Computed values

Within HSE, C4MoNbSi2 (#156) (30% unlike-species pairs, P3m1 ordering) (remark: doubtful: it includes the strain energy of another functional's geometry) is found to have an energy relative to the P3m1 ordering with 40% unlike pairs of -65.64 meV/atom.

C4MoSi2Zr (#156) (10% unlike-species pairs, P3m1 ordering) was studied in GGA-PBEsol, where its energy relative to the P3m1 ordering with 40% unlike pairs equals -100.5 meV/atom.